NaCl-type tin monoselenide, orthorhombic Pmmn starting cell; DFT-LDA; arithmetic mean of the Voigt and Reuss shear moduli 36.20 GPa; Hill Young's modulus E_H 90.16 GPa; VRH Poisson's ratio 0.245; polycrystalline longitudinal elastic wave velocity v_l 4.098 km s⁻¹; v_t (polycrystal) 2.381 km s⁻¹; Debye temperature from elastic constants 266.5 K [expt.: SnSe (Pnma): Young's modulus = 26.4 GPa (ultrasonic pulse echo), transverse speed of sound = 1250 m/s (ultrasonic pulse echo), Debye temperature = 141 K (from elastic constants, ultrasonic pulse echo); SnSe (α, Pnma): shear modulus = 16 GPa, Poisson's ratio = 0.22, longitudinal speed of sound = 2717 m/s, or 2.717 km/s]
Sr4CuAuSb2 (P4/mmm); MACE-MPA-0 (machine-learned potential); arithmetic mean of the Voigt and Reuss shear moduli 17.95 GPa; Hill Young's modulus E_H 45.20 GPa; c11 54.01 GPa; c12 24.81 GPa; c13 15.29 GPa; c33 62.82 GPa